Computed values

| formula | space group | system | method | remark | average electron effective mass [m_e] | measured |
|---|---|---|---|---|---|---|
| AgLi7O4 | #8 | - | rev-vdW-DF2 | - | 0.64 | - |
| ordered Mg0.5Cd0.5WO4 | #3 | +3.6% uniaxial strain along [001] | DFT (PBEsol) | - | 3.12 | - |
| ordered Sc0.25Ga0.5Al0.25N | #6 | - | DFT (PBE) | - | 0.22 | - |
| Pb2TiSnO6 | #25 | +1% uniaxial strain along [100] | r2SCAN meta-GGA | - | 0.65 | - |
| Ge4HfSnO8 | #10 | - | r2SCAN meta-GGA | - | 0.61 | - |
| Na2SbNbO6 | #148 | - | DFT (PBE) | - | 0.49 | - |
| ordered InTe0.5S0.5 | #69 | - | r2SCAN meta-GGA | doubtful: the gap is so narrow that the bands may be inverted | 0.55 | - |
| Li2HfWSe6 | R3 | - | optB86b-vdW | - | 0.81 | - |
| GeHf2O6 | C222 | -2% biaxial strain in the (100) plane | r2SCAN meta-GGA | - | 0.63 | - |
| SnLaSbTe4 | - | sheet | DFT (PBEsol) | - | 0.31 | - |
| ordered W0.25Mo0.75S1.5Se0.5 | #187 | +2.25% uniaxial strain along [11-20], other dimensions held | PBE+D3(BJ) | - | 0.64 | - |
| Sr2ScNbO6 | #123 | - | PBEsol+U | - | 0.62 | - |
| 2H-GaAs | - | at 2 GPa | DFT (PBE) | - | 0.03 | GaAs (phase not stated) at ambient pressure: electron mass 0.067 m_e (zone centre) |
| Sc3InAl2N6 | Cm | -1.5% biaxial strain in the (001) plane | DFT-LDA | - | 0.47 | - |
| ScTaO4 | #115 | at 10 GPa | DFT-LDA | - | 0.60 | - |
| monoclinic Ag2CO3 | - | - | WC | - | 0.77 | - |